[DFT-r2SCAN] Ta [Im-3m], diffusion of the Zr(Ta)-Vac(Ta) complex, path: the lowest for long-range travel (remark: the same calculation in PBEsol missed its lab check): lowest eigenvalue of the saddle-point elastic dipole tensor relative to the orientation-averaged ground state (positive for lattice expansion) = -0.7 eV, second-largest eigenvalue of the migration dipole tensor P_sad − ⟨P_gs⟩, ground state averaged over its orientations, positive sign for dilation = 0.4 eV, highest principal value of the activation elastic dipole tensor (saddle point minus orientation-averaged ground state, positive for expansion) = 2.4 eV
[DFT-PBEsol] Au, diffusion of the Nb(Au)-Vac(Au) complex, path: the lowest for long-range travel (remark: this method missed its lab check): lowest eigenvalue of the saddle-point elastic dipole tensor relative to the orientation-averaged ground state (positive for lattice expansion) = 0.6 eV, second-largest eigenvalue of the migration dipole tensor P_sad − ⟨P_gs⟩, ground state averaged over its orientations, positive sign for dilation = 1.0 eV, highest principal value of the activation elastic dipole tensor (saddle point minus orientation-averaged ground state, positive for expansion) = 7.7 eV
[DFT-r2SCAN] cubic CaF2, migration of the Br interstitial, path: the lowest for long-range travel, charge +1 (remark: not checked against measurements): lowest eigenvalue of the saddle-point elastic dipole tensor relative to the orientation-averaged ground state (positive for lattice expansion) = -5.7 eV, second-largest eigenvalue of the migration dipole tensor P_sad − ⟨P_gs⟩, ground state averaged over its orientations, positive sign for dilation = -1.8 eV, highest principal value of the activation elastic dipole tensor (saddle point minus orientation-averaged ground state, positive for expansion) = 0.5 eV
[DFT-r2SCAN] rock salt TaC [Fm-3m], migration of the N interstitial, path: the lowest for long-range travel (remark: not checked against measurements): lowest eigenvalue of the saddle-point elastic dipole tensor relative to the orientation-averaged ground state (positive for lattice expansion) = -5.9 eV, second-largest eigenvalue of the migration dipole tensor P_sad − ⟨P_gs⟩, ground state averaged over its orientations, positive sign for dilation = -0.2 eV, highest principal value of the activation elastic dipole tensor (saddle point minus orientation-averaged ground state, positive for expansion) = -0.2 eV
[DFT-PBEsol] cubic Y2O3, migration of the He interstitial, path: the lowest for long-range travel, charge 0 (remark: not checked against measurements): lowest eigenvalue of the saddle-point elastic dipole tensor relative to the orientation-averaged ground state (positive for lattice expansion) = -0.1 eV, second-largest eigenvalue of the migration dipole tensor P_sad − ⟨P_gs⟩, ground state averaged over its orientations, positive sign for dilation = 1.9 eV, highest principal value of the activation elastic dipole tensor (saddle point minus orientation-averaged ground state, positive for expansion) = 4.0 eV
[DFT-r2SCAN] zircon (ZrSiO4), migration of the Sb interstitial, path: the lowest for long-range travel along one line, charge +3 (remark: not checked against measurements): lowest eigenvalue of the saddle-point elastic dipole tensor relative to the orientation-averaged ground state (positive for lattice expansion) = -5.2 eV, second-largest eigenvalue of the migration dipole tensor P_sad − ⟨P_gs⟩, ground state averaged over its orientations, positive sign for dilation = -4.8 eV, highest principal value of the activation elastic dipole tensor (saddle point minus orientation-averaged ground state, positive for expansion) = 1.0 eV
[DFT-r2SCAN] rock salt ZrN, diffusion of the Pt(Zr)-Vac(Zr) complex, path: the lowest for long-range travel (remark: not checked against measurements): lowest eigenvalue of the saddle-point elastic dipole tensor relative to the orientation-averaged ground state (positive for lattice expansion) = -2.5 eV, second-largest eigenvalue of the migration dipole tensor P_sad − ⟨P_gs⟩, ground state averaged over its orientations, positive sign for dilation = 4.3 eV, highest principal value of the activation elastic dipole tensor (saddle point minus orientation-averaged ground state, positive for expansion) = 16.1 eV
[DFT-PBEsol] rutile GeO2 [P42/mnm], V migration by the interstitial mechanism, path: the lowest for long-range travel along one line, charge +2 (remark: the supercell may bias an open shell's anisotropy; not checked against measurements): lowest eigenvalue of the saddle-point elastic dipole tensor relative to the orientation-averaged ground state (positive for lattice expansion) = 7.0 eV, second-largest eigenvalue of the migration dipole tensor P_sad − ⟨P_gs⟩, ground state averaged over its orientations, positive sign for dilation = 8.2 eV, highest principal value of the activation elastic dipole tensor (saddle point minus orientation-averaged ground state, positive for expansion) = 12.1 eV